Simulation summary

| Formula | Symmetry | System | Theory | Remark | Result |
|---|---|---|---|---|---|
| InGa2Al3As2P4 | P1 | neutral Ga-on-Al antisite defect (GaAl) (site 2 of 3), relative to the pure elements, supercell of 36 atoms | MACE-MPA-0 (machine-learned potential) | - | defect formation energy 0.3 eV |
| NiSi(010) slab | Pmmn | slab thickness = 6.5 Å | vdW-DF2 | - | density of states within about 0.2 eV of the Fermi level 0.362 states/eV per atom |
| SbAsO4 | P21/m | 2D sheet, 2L | rev-vdW-DF2 | - | cleavage energy 0.5 J/m² |
| V2Cl2FBr3 | - | 2D sheet | r²SCAN | - | net moment 0.5 μB per atom |
| Nb3CN2(11-20) slab | P-6m2 | slab thickness = 6.0 Å | GGA-PBE | - | density of states within about 0.2 eV of the Fermi level 0.612 states/eV per atom |
| B4N3P(010) slab | Cm | slab thickness = 6.8 Å | GGA-PBE | doubtful: it includes the strain energy of another functional's geometry | surface energy 0.4 J/m² |
| MoSeTe | P-3m1 | 2D sheet, 4L | HSE06@PBE | - | calculated smallest direct gap 1.848 eV |
| Ga2AlAs3(100) slab | I-4m2 | slab thickness = 4.1 Å | HSEsol | - | electron affinity 3.6 eV |
| TaSnSe4 | P2/m | 2D sheet, 1 monolayer | LDA | - | work function 5.6 eV |
| ScAlIn2O6 | R3 | - | GGA-PBE | doubtful | hole mass (harmonic mean over directions) 1.554 m_e |
| Rb2ZnNiCl6 | P-3m1 | - | HSE | doubtful: it includes the strain energy of another functional's geometry | energy of mixing from RbNiCl3 and RbZnCl3 in the P63/mmc structure -0.483 meV/atom |
| GaAl2N3 | Cm | Zn atom occupying a Ga lattice site (ZnGa) (site 2 of 2), 1 out of 6 | r²SCAN | doubtful | net spin moment of the cell 1 μB; largest spin moment on one atom 0.161 μB |
| Ga2SeS | P-6m2 | Cl substituting for S, 1 in 8 | rev-vdW-DF2 | doubtful: the moment doesn't fit the electron count, so bands are partly filled on this k-mesh | net spin moment of the cell 0.556 μB; largest spin moment on one atom 0.044 μB |
| InAl2Sb3 | I-4m2 | - | GGA-PBEsol | - | calculated widest gap near the Fermi level 0.769 eV; calculated gap between filled and empty levels 0.769 eV |
| W3MoSe3S3Te2 | Pm | - | GGA-PBE | doubtful: it includes the strain energy of another functional's geometry | energy of mixing from W3MoS6Te2 and W3MoSe6Te2 in the Pm structure 19.31 meV/atom |
| SnSi4CGe4 | Cm | neutral Ge vacancy (site 1 of 4), 30-atom cell | GGA-PBE | - | density of states within about 0.4 eV of the Fermi level 0.115 states/eV per atom |